Q: What does r2SCAN + T-matrix and Boltzmann transport give for the point defect As_Se in zinc blende ZnSe in F-43m (defects of charge -1 at 1×10²⁰ cm⁻³, 300 K, single-mode relaxation time approximation, no scattering by free electrons or holes) (remark: this method missed its lab check on dopants that give free carriers; the defect's scattering is probably a little low; the change in the bonds probably reaches beyond the atoms calculated)?
A: The ν at 50% cumulative κL is 1.4 THz and the mean free path below which phonons carry 50% of the heat is 120 nm.

Task: estimate the r2SCAN + T-matrix and Boltzmann transport result for the point defect Ta_i in c-Si (RTA at 300 K, q = +2, S = 3/2, n_def = 1×10²⁰ cm⁻³, without phonon–carrier scattering) (remark: this method missed its lab check on dopants that give free carriers; leaves out scattering by the defect's spin or reorientation).
Answer: ν at 50% cumulative κL 1.4 THz and mean free path below which phonons carry 50% of the heat 670 nm

Q: What does r2SCAN + T-matrix and Boltzmann transport give for the point defect Sr_In in rhombohedral ZnInGaO4 in R3m (ordered model, q = -1, n_def = 1×10²⁰ cm⁻³, T = 300 K, BTE-RTA without phonon-carrier scattering) (remark: this method missed its lab check on dopants that give free carriers; the defect's scattering is probably a little low; the real, disordered material conducts heat much less well)?
A: The ν at 50% cumulative κL is 1.7 THz and the mean free path below which phonons carry 50% of the heat is 160 nm.

Q: What does r2SCAN + T-matrix and Boltzmann transport give for Mn on C's site in 4H-SiC in P63mc (4H polytype, quasi-cubic (k) C site, charge +1, 2 unpaired electrons, Mn relaxed off the site, like an interstitial beside a vacancy, no free-carrier scattering, 1e20 defects/cm³, 300 K, relaxation-time approximation) (remark: this method missed its lab check on dopants that give free carriers; the defect's scattering is probably a little low; leaves out scattering by the defect's spin or reorientation)?
A: The ν at 50% cumulative κL is 2.4 THz and the mean free path below which phonons carry 50% of the heat is 2100 nm.

Q: What does r2SCAN + T-matrix and Boltzmann transport give for the point defect Mo_i in cubic BN (charge state 0, defect concentration 1×10²⁰ cm⁻³, T = 300 K, within the RTA) (remark: this method missed its lab check)?
A: The ν at 50% cumulative κL is 6.5 THz and the mean free path below which phonons carry 50% of the heat is 56 nm.

Q: What does HSE06 (partly with r2SCAN force constants) + T-matrix and Boltzmann transport give for the point defect C_O in α-Al2O3 in R-3c (RTA at 300 K, 1×10^20 uncharged defects per cm³, each with 2 unpaired electrons) (remark: the same calculation in r2SCAN missed its lab check; leaves out scattering by the defect's spin or reorientation)?
A: The ν at 50% cumulative κL is 4.7 THz and the mean free path below which phonons carry 50% of the heat is 53 nm.